DFT results

compound	space group	case	functional	remark	result
Al2Ti	Pmmn	-	PBEsol	-	density of states within about 0.2 eV of the Fermi level 0.716 states/eV per atom
CdBa2(110)	I4/mmm	d_slab = 11.9 Å	HSE06	-	work function 2.49 eV
AlIn2Sb3(010)	Cm	d_slab = 8.6 Å	r²SCAN	-	calculated band gap 0.00 eV
Ga2In5N7	I-4m2	Sn_In defect (site 1 of 3), with 10% tin	LDA	-	calculated gap between filled and empty levels 0.000 eV
Sc5Sb4S(110)	I4/mmm	d_slab = 5.7 Å	SOGGA	-	work function 3.99 eV
LaSrGe4(100)	I-4m2	d_slab = 11.2 Å	BEEF-vdW	doubtful: it includes the strain energy of another functional's geometry	surface energy 0.78 J/m²
ordered In0.25Ga0.75Se0.75S0.25	-	Fe_Ga defect (next to 1 In, 1 S and 2 Se) in a sheet, 1 out of 12	HSE06	-	electron affinity 4.99 eV
ordered In0.8Al0.2P0.4As0.6	Imm2	-	r²SCAN	-	lattice constant a 4.192 Å; lattice constant b 4.203 Å; lattice constant c 29.70 Å